{"compound": "ZnInGaO4", "space_group": "R3m", "system": "interstitial Mg, ordered model, charge +2", "method": "HSE06", "distance from Mg to Zn (the 3 nearest Zn) [Å]": 2.43, "stretching force constant between Mg and Zn (the 3 nearest Zn) [eV/Å²]": 5.9}